Al at the Σ9 (114)[1-10] symmetric tilt grain boundary in fcc Cu (substituting for Cu 1.0 Å from the boundary plane, one solute atom per 1.08 nm²) was studied in r²SCAN (remark: this method missed its lab check), where its solute segregation energy, referenced to a substitutional site in bulk Cu (negative values favour segregation) equals 0.00 eV.